crystal  space group  theory  result
Sn₅NiY₃  #189  r²SCAN  intensity reflection coefficient at 450 nm 54 %; intensity reflection coefficient at 550 nm 57 %; intensity reflection coefficient at 633 nm 55 %; intensity reflection coefficient at 650 nm 57 %
Zn₂Ni₃Ge  #164  r²SCAN  number of electrons in occupied 3d states per Ni atom 9.0; normalized first moment of the occupied Ni 3d projected density of states about EF -2.04 eV; number of electrons in occupied 3d states per Zn atom 10; normalized first moment of the occupied Zn 3d projected density of states about EF -7.68 eV; number of electrons in occupied 4s states per Ge atom 1.5; normalized first moment of the occupied Ge 4s projected density of states about EF -9.98 eV